We ran derived from AMSET without the carriers' screening of phonons (r2SCAN's bands fitted to HSE06's, with spin-orbit coupling), and from the phonons' Boltzmann equation (r2SCAN+rVV10) on PbPtSe3 [Pnma] (temperature: 300) and found that its ZT_max (n-type, T = 600 K, κph scaled from 300 K) is 1.08.
When ZrBr2 (zirconium dibromide) [R-3m] (temperature: 600, bands: hse06, carriers: electrons, doping: 19) is calculated with derived from AMSET without the carriers' screening of phonons (r2SCAN's bands fitted to HSE06's, with spin-orbit coupling), and from the phonons' Boltzmann equation (r2SCAN+rVV10), the ZT_max (n-type, T = 600 K, κph scaled from 300 K) is 0.4.
When BaSe3 [P-421m] (temperature: 300) is calculated with derived from AMSET without the carriers' screening of phonons (r2SCAN's bands fitted to HSE06's, with spin-orbit coupling), and from the phonons' Boltzmann equation (r2SCAN+rVV10), the ZT_max (n-type, T = 600 K, κph scaled from 300 K) is 0.36.
When CdZnSb3As [P21/c] is calculated with derived from AMSET without the carriers' screening of phonons (r2SCAN's bands fitted to HSE06's, with spin-orbit coupling), and from the phonons' Boltzmann equation (r2SCAN), the ZT_max (n-type, T = 600 K, κph scaled from 300 K) is 0.54.